First-principles data

We ran DFT (r2SCAN) on HfV8W3 in P3m1 and found that its length of lattice vector a is 4.998 Å, its lattice constant c is 8.079 Å, its density is 10.81 g/cc, its mean NN distance is 2.604 Å and its mean separation ⟨d⟩ between tungsten and its 16 closest neighbors is 2.944 Å. We ran DFT (r2SCAN) on FeIn8La2 in P4/mmm (remark: not the ground state) and found that its length of lattice vector a is 4.740 Å and its lattice constant c is 12.43 Å. When La8P3NS3 in R-3m is calculated with DFT (r2SCAN), the length of lattice vector a is 8.382 Å and the lattice constant c is 20.33 Å. We ran DFT-PBEsol on Lu(Zr) (next to 4 Hf, 4 Zn and 4 Zr) in HfZn3Zr4 in P4/mmm (1 in 16) and found that its length of lattice vector a is 3.161 Å, its lattice constant c is 15.24 Å, its ⟨d⟩ from the doped site to its 12 NNs is 3.093 Å and its change in cell volume per atom is 0.517 %. We ran DFT (r2SCAN) on Cd5S3Se5Zn3 in P3m1 and found that its length of lattice vector a is 4.114 Å and its lattice constant c is 27.49 Å. When Zr(W) in Mo3TaW in I4mm (1 in 5) is calculated with DFT (r2SCAN), the length of lattice vector a is 3.189 Å, the lattice constant c is 16.00 Å, the ⟨d⟩ from the doped site to its 8 NNs is 2.794 Å and the change in cell volume per atom is 1.117 %. When Cd substituting for Ga (site 2 of 3) in Ba2Au3Ga4Ge in C222 (1 in 12) is calculated with DFT (r2SCAN), the length of lattice vector a is 6.554 Å, the unit cell dimension b is 6.621 Å, the lattice constant c is 10.60 Å, the ⟨d⟩ from the doped site to its 4 NNs is 2.794 Å and the change in cell volume per atom is 1.058 %. We ran DFT (r2SCAN) on Se(S) (next to 2 Ag and 2 As) in Ag2AsS3 in Cm (1 in 15) and found that its length of lattice vector a is 7.018 Å, its unit cell dimension b is 11.54 Å, its lattice constant c is 4.395 Å and its change in cell volume per atom is 1.483 %. We ran DFT (r2SCAN) on Au3BaPt2 in P6/mmm and found that its length of lattice vector a is 5.727 Å, its lattice constant c is 4.434 Å, its density is 14.74 g/cc, its mean NN distance is 2.856 Å and its mean separation ⟨d⟩ between gold and its 8 closest neighbors is 2.815 Å. When Sr(Ba) in Ba4Fe3O12Pb in Im-3m (1 in 8) is calculated with DFT (r2SCAN), the length of lattice vector a is 8.032 Å, the ⟨d⟩ from the doped site to its 12 NNs is 2.799 Å and the change in cell volume per atom is -0.856 %. When AgKPRb in P21/m is calculated with DFT (r2SCAN), the length of lattice vector a is 6.272 Å, the unit cell dimension b is 6.012 Å and the lattice constant c is 6.510 Å. We ran DFT (r2SCAN) on Te substituting for Se in MgIn2Se4 in I-4 (1 in 20) and found that its length of lattice vector a is 5.914 Å, its lattice constant c is 11.70 Å, its ⟨d⟩ from the doped site to its 3 NNs is 2.781 Å and its change in cell volume per atom is 1.240 %. When hR24-B3W is calculated with DFT (r2SCAN), the length of lattice vector a is 5.197 Å and the lattice constant c is 9.378 Å. We ran DFT (r2SCAN) on Mo substituting for Ge in MgGeP2 in I-42d (1 in 10) and found that its length of lattice vector a is 5.752 Å, its lattice constant c is 10.71 Å, its ⟨d⟩ from the doped site to its 4 NNs is 2.311 Å and its change in cell volume per atom is 0.402 %. We ran DFT (r2SCAN) on I(Se) in Se in Pm-3m (1 in 32) and found that its length of lattice vector a is 2.835 Å, its ⟨d⟩ from the doped site to its 6 NNs is 3.026 Å and its change in cell volume per atom is 2.255 %. We ran DFT (r2SCAN) on AlAu5Zn4 in P4/mmm (remark: doubtful: the k-mesh, or the interpolation on it, may be too coarse) and found that its length of lattice vector a is 3.172 Å and its lattice constant c is 15.59 Å. When Sn(Si) (5-fold site) in Al4Ba2GeSi3 in C222 (1 in 9) is calculated with DFT (r2SCAN), the length of lattice vector a is 6.683 Å, the unit cell dimension b is 6.739 Å, the lattice constant c is 10.09 Å, the ⟨d⟩ from the doped site to its 5 NNs is 2.832 Å and the change in cell volume per atom is 2.079 %. We ran DFT (r2SCAN) on Ge(P) (site 4 of 5) in B6P5Sb in Cm (1 in 10) and found that its length of lattice vector a is 17.25 Å, its unit cell dimension b is 3.288 Å, its lattice constant c is 5.752 Å, its ⟨d⟩ from the doped site to its 4 NNs is 2.057 Å and its change in cell volume per atom is 1.295 %. We ran DFT (r2SCAN) on AuGe5Y8 in I-4 and found that its length of lattice vector a is 8.825 Å and its lattice constant c is 8.909 Å. When Fe(Cu) in Cu3LaO4 in Pm-3n (1 in 12) is calculated with DFT (r2SCAN), the length of lattice vector a is 5.755 Å, the ⟨d⟩ from the doped site to its 4 NNs is 1.899 Å and the change in cell volume per atom is 0.671 %. When P(S) (site 1 of 4) in ordered PtS1.6Se0.4 in P-3m1 (1 in 24) is calculated with r2SCAN+D3(BJ), the length of lattice vector a is 3.594 Å, the lattice constant c is 25.11 Å, the ⟨d⟩ from the doped site to its 3 NNs is 2.358 Å and the change in cell volume per atom is -1.739 %. When AsCdGeP in Cc is calculated with hybrid DFT (HSE06), the length of lattice vector a is 8.306 Å, the unit cell dimension b is 8.308 Å, the lattice constant c is 6.877 Å, the density is 5.064 g/cc, the mean NN distance is 2.421 Å and the β (conventional cell) is 126.5 degrees. We ran DFT (r2SCAN) on ordered ZrIn0.5Al0.5 in I-4m2 and found that its length of lattice vector a is 4.168 Å and its lattice constant c is 9.716 Å. When a (100)-cut slab of Ag12Au2In5 (about 13 Å thick (on the ordered crystal's own axes)) is calculated with DFT-PBEsol, the length of lattice vector a is 6.989 Å, the unit cell dimension b is 7.709 Å, the mean NN distance is 2.801 Å and the thickness excluding van der Waals radii is 12.81 Å. When AuNSr6 in C2/m is calculated with DFT (r2SCAN), the length of lattice vector a is 7.331 Å, the unit cell dimension b is 12.65 Å and the lattice constant c is 7.164 Å. We ran hybrid DFT (HSE06) on AgS2Y in P2/m and found that its length of lattice vector a is 6.706 Å, its unit cell dimension b is 4.028 Å, its lattice constant c is 6.964 Å, its density is 4.608 g/cc, its mean NN distance is 2.578 Å and its β (conventional cell) is 91.58 degrees. We ran DFT-PBEsol on Zn(Pt) (next to 4 Fe and 8 Pd) in Fe3Pd3Pt2 in P-4m2 (12.5% Zn) and found that its length of lattice vector a is 3.782 Å, its lattice constant c is 7.633 Å, its ⟨d⟩ from the doped site to its 12 NNs is 2.685 Å and its change in cell volume per atom is -0.423 %. When Ni substituting for Ta (site 1 of 2) in 4Hb-TaS2 in P63/mmc (25% Ni) is calculated with r2SCAN+rVV10, the length of lattice vector a is 3.333 Å, the lattice constant c is 23.25 Å, the ⟨d⟩ from the doped site to its 6 NNs is 2.250 Å and the change in cell volume per atom is -3.422 %. We ran DFT (r2SCAN) on Ta(Ti) in hexagonal C40 Si2Ti (16.7% Ta) and found that its length of lattice vector a is 4.721 Å, its lattice constant c is 6.557 Å, its ⟨d⟩ from the doped site to its 10 NNs is 2.683 Å and its change in cell volume per atom is 0.515 %. We ran DFT (r2SCAN) on Si(Ge) in CdCu2GeSe2Te2 in C2 (1 in 4) and found that its length of lattice vector a is 12.85 Å, its unit cell dimension b is 5.979 Å, its lattice constant c is 5.964 Å, its ⟨d⟩ from the doped site to its 4 NNs is 2.437 Å and its change in cell volume per atom is -0.670 %. When Pb(In) (6-fold site) in In3Pd2 in P-3m1 (5.56% Pb) is calculated with DFT (r2SCAN) (remark: doubtful: the k-mesh, or the interpolation on it, may be too coarse), the length of lattice vector a is 4.569 Å and the lattice constant c is 5.573 Å. When Al(Ga) in Ga2HfZr2 in P4/mbm (1 in 12) is calculated with DFT (r2SCAN), the length of lattice vector a is 7.286 Å, the lattice constant c is 3.714 Å, the ⟨d⟩ from the doped site to its 9 NNs is 2.840 Å and the change in cell volume per atom is 0.279 %.